Calculated properties

formula; space group; system; theory; electronic density of states near the Fermi level (within about 0.4 eV) [states/eV per atom]
IrCu7; Fm-3m; -; BEEF-vdW; 0.487
PtBiSe; P213; Bi-site Sb (Sb(Bi)), 1 in 8; r²SCAN+SOC; 0.431
TaPt12In3; P4/mmm; In-site Zn (Zn(In)) (site 1 of 2), 1 in 6; r²SCAN+SOC; 0.510
SnPt4Se10; P-3m1; Sn-site Ga (Ga(Sn)), 1 in 4; r²SCAN+D3(BJ); 0.152
Sc3CAs; Cmcm; -; DFT-HSE06; 0.481
Pd4Ag5Sn3; P3m1; Sn-site In (In(Sn)) (next to 6 Ag and 6 Sn), 1 in 12; DFT-HSE06; 0.280
Ru5Pt3; Cmm2; neutral Pt-on-Ru antisite (next to 5 Pt and 7 Ru), 32-atom cell; DFT-PBEsol; 1.191
Sc8AsPBi6; Immm; -; v2-sregTM; 0.253
Zr6ZnBi2; P-62m; -; DFT-PBEsol; 0.711
Ag5Al7; P2/m; Al-site Sn (Sn(Al)) (next to 7 Ag and 5 Al), 1 in 14; DFT-PBEsol; 0.324
In8Te3Se2S3; Cm; neutral In antisite on the Te site (In(Te)) (site 1 of 3), 48-atom cell; optB88-vdW; 0.351
La2PdCu3Zn4; P-4m2; Cu-site Au (Au(Cu)) (5-fold site), 1 in 12; DFT-PBEsol; 0.659